At the GGA-PBEsol level, tetragonal BaIn2Y (P4/mmm, tetragonal) shows a bulk modulus of 41 GPa.
According to r²SCAN, hexagonal LaCmCl6 (P-6, hexagonal) has a bulk modulus of 39 GPa.
At the MACE-MPA-0 (machine-learned potential) level, K2AgAuSe2 (Amm2) shows a bulk modulus of 29 GPa.
At the MACE-MPA-0 (machine-learned potential) level, tetragonal Ir2Si2Sr (P4/nmm, tetragonal) shows a bulk modulus of 111 GPa.
At the SevenNet-0 (machine-learned potential) level, tetragonal FeGeSc (I4/mmm, tetragonal) (remark: doubtful: it relaxed to a cell whose proportions differ from the given one's by over 8%) shows a bulk modulus of 94 GPa.
At the PET-OMat-S (machine-learned potential) level, tetragonal Al5RhY (P4/mmm, tetragonal) shows a bulk modulus of 91 GPa.
At the PET-MAD-S 1.6 (machine-learned potential) level, GaAl2B2N5 (Imm2) shows a bulk modulus of 253 GPa.
At the r²SCAN level, monoclinic GaIn3PdSr (Cm, monoclinic) shows a bulk modulus of 58 GPa.
According to PET-MAD-S 1.6 (machine-learned potential), MgHgTe2 (P3m1) has a bulk modulus of 37 GPa.
According to MACE-MPA-0 (machine-learned potential), tetragonal CCaFe (P4/nmm, tetragonal) has a bulk modulus of 61 GPa.
According to PET-OMat-S (machine-learned potential), V2MoMn (Pmma) has a bulk modulus of 217 GPa.
At the PET-OMat-S (machine-learned potential) level, orthorhombic AlAs6Ga5In2Sb2 (Fmm2, orthorhombic) shows a bulk modulus of 52 GPa.